DFT results

According to MS-PBEl, Ga substituting for Fe (GaFe) (next to 8 Fe) in D03-ordered AlFe₃ (4.17% Ga) has a near-Fermi-level density of states (DOS, window half-width ≈ 0.4 eV) of 0.847 states/eV per atom, a spin polarisation in the vicinity of the Fermi level of -49.39 %, a total spin moment ms of the cell of 53.15 μ_B and a largest local spin magnetic moment μ_spin of 2.496 μ_B. According to r²SCAN, a neutral missing O atom (VO) (next to 2 Mg and 4 Ni) in Ni₂CuMg₅O₈ in P4/mmm (32-atom cell) has a near-Fermi-level density of states (DOS, window half-width ≈ 0.4 eV) of 0.132 states/eV per atom, a spin polarisation in the vicinity of the Fermi level of 0.26 %, a total spin moment ms of the cell of 5.272 μ_B and a largest local spin magnetic moment μ_spin of 1.469 μ_B. According to r²SCAN, SnAg₂Mg in P4/mmm has a near-Fermi-level density of states (DOS, window half-width ≈ 0.4 eV) of 0.282 states/eV per atom. At the r²SCAN+rVV10 level, Zn substituting for In (ZnIn) in InRh₂Mn in Fm-3m (1 in 8) (remark: not the ground state) shows a near-Fermi-level density of states (DOS, window half-width ≈ 0.4 eV) of 0.653 states/eV per atom, a spin polarisation in the vicinity of the Fermi level of 42.69 %, a total spin moment ms of the cell of 36.49 μ_B and a largest local spin magnetic moment μ_spin of 4.059 μ_B. According to HSE06, Pb substituting for Ag (PbAg) in AgIrMo₅Ti in Pmm2 (1 in 4) has a near-Fermi-level density of states (DOS, window half-width ≈ 0.4 eV) of 0.705 states/eV per atom. According to HSE06, IrNi₃Y₂Ge₄ in P-4m2 has a near-Fermi-level density of states (DOS, window half-width ≈ 0.4 eV) of 0.340 states/eV per atom. According to BEEF-vdW, Cd substituting for Ta (CdTa) (site 3 of 3) in TaSe₂ in P-6m2 (1 in 12) has a near-Fermi-level density of states (DOS, window half-width ≈ 0.4 eV) of 0.618 states/eV per atom. At the PBEsol level, MoFeRh14 in P4/mmm shows a near-Fermi-level density of states (DOS, window half-width ≈ 0.4 eV) of 1.197 states/eV per atom, a spin polarisation in the vicinity of the Fermi level of 3.39 % and a largest local spin magnetic moment μ_spin of 2.917 μ_B.